Simulation summary

compound & system & theory & remark & result \\
\hline
splitting of CH$_{3}$CC(O)CHC* into co-products CH$_{3}$C* and CCHCO* on the (0001) face of ruthenium & - & harmonic transition-state theory on RPBE//rev-vdW-DF2 & - & lg(k$_{fwd}$/s⁻¹) at 200 °C 9.1; lg(k$_{fwd}$/s⁻¹) at 300 °C 9.8; lg(k$_{fwd}$/s⁻¹) at 400 °C 10.3; log10 of the reverse rate constant in s⁻¹ at 300 °C, per site at unit coverages 2.6 \\
reaction Rh(acac)(cod)* + O* → Rh(cod)* + CH3C(O)2CHC(CH3)O* on Rh(111) & acac: acetylacetonate, cod: 1,5-cyclooctadiene & harmonic transition-state theory on optB88-vdW//rev-vdW-DF2 & the same calculation in rev-vdW-DF2 missed its lab check on barriers; the saddle is only one stage's, and another may be higher; DFT didn't follow the whole path & log10(k$_{f}$/s⁻¹) at 200 °C, per site at unit coverages 0.0; log10(k$_{f}$/s⁻¹) at 300 °C, per site at unit coverages 2.3; log10(k$_{f}$/s⁻¹) at 400 °C, per site at unit coverages 3.9; log10 of the reverse rate constant in s⁻¹ at 300 °C, per site at unit coverages 8.9 \\
reaction MoH(EtCp)2* → MoH(EtCp)* + (EtCp)* on Mo(110) & - & harmonic transition-state theory on RPBE//rev-vdW-DF2 & - & lg(k$_{fwd}$/s⁻¹) at 200 °C 12.3; lg(k$_{fwd}$/s⁻¹) at 300 °C 12.5; lg(k$_{fwd}$/s⁻¹) at 400 °C 12.6; log10 of the reverse rate constant in s⁻¹ at 300 °C, per site at unit coverages 11.3 \\
dissociation step B2* → 2B* on the silicon-terminated (011) surface of IrSi (indexed with b < a < c) & - & harmonic transition-state theory on RPBE//rev-vdW-DF2 & - & lg(k$_{fwd}$/s⁻¹) at 200 °C -1.7; lg(k$_{fwd}$/s⁻¹) at 300 °C 0.9; lg(k$_{fwd}$/s⁻¹) at 400 °C 2.7; log10 of the reverse rate constant in s⁻¹ at 300 °C, per site at unit coverages 7.9 \\
dissociation of adsorbed SiH$_{2}$F into adsorbed SiHF and H on the Si/Ti-terminated Ti$_{5}$Si$_{3}$(0001) surface & - & harmonic transition-state theory on rev-vdW-DF2 & this method missed its lab check on barriers; the program warned about an electronic state & lg(k$_{fwd}$/s⁻¹) at 200 °C 7.9; lg(k$_{fwd}$/s⁻¹) at 300 °C 8.8; lg(k$_{fwd}$/s⁻¹) at 400 °C 9.4; log10 of the reverse rate constant in s⁻¹ at 300 °C, per site at unit coverages 2.9 \\
the reaction PtCl2(CO)2* + H* → PtCl(CO)2* + HCl* on Si-terminated PtSi(011) (axes b < a < c) & - & harmonic transition-state theory on RPBE//rev-vdW-DF2 & a pose with a barely broken bond is lower; further bonds break past the saddle & log10(k$_{f}$/s⁻¹) at 200 °C, per site at unit coverages 6.4; log10(k$_{f}$/s⁻¹) at 300 °C, per site at unit coverages 7.6; log10(k$_{f}$/s⁻¹) at 400 °C, per site at unit coverages 8.5 \\
dissociation of adsorbed SiCl$_{3}$F into adsorbed SiCl$_{2}$F and Cl on the Co/Si-terminated CoSi(100) surface & - & harmonic transition-state theory on optB88-vdW//rev-vdW-DF2 & the same calculation in rev-vdW-DF2 missed its lab check on barriers; DFT didn't follow the whole path & lg(k$_{fwd}$/s⁻¹) at 200 °C 8.4; lg(k$_{fwd}$/s⁻¹) at 300 °C 9.1; lg(k$_{fwd}$/s⁻¹) at 400 °C 9.5; log10 of the reverse rate constant in s⁻¹ at 300 °C, per site at unit coverages -0.6; log10 of the fraction of gas-phase collisions with the surface that lead to reaction at 300 °C -1.9 \\
reaction acac* → CH3C(CH)O* + CH3CO* on Ir(111) & acac: acetylacetonate & harmonic transition-state theory on optB88-vdW//rev-vdW-DF2 & the same calculation in rev-vdW-DF2 missed its lab check on barriers & lg(k$_{fwd}$/s⁻¹) at 200 °C 9.3; lg(k$_{fwd}$/s⁻¹) at 300 °C 10.0; lg(k$_{fwd}$/s⁻¹) at 400 °C 10.4; log10 of the reverse rate constant in s⁻¹ at 300 °C, per site at unit coverages 2.3 \\
reaction TiCl4* + Si* → TiCl3* + SiCl* on Si/Ti-terminated C54-TiSi2(131) (axes a < b < c) & - & harmonic transition-state theory on RPBE//rev-vdW-DF2 & the barrier may be too low, as DFT didn't follow the whole path & log10(k$_{f}$/s⁻¹) at 200 °C, per site at unit coverages 5.1; log10(k$_{f}$/s⁻¹) at 300 °C, per site at unit coverages 6.4; log10(k$_{f}$/s⁻¹) at 400 °C, per site at unit coverages 7.4; log10 of the reverse rate constant in s⁻¹ at 300 °C, per site at unit coverages 0.9 \\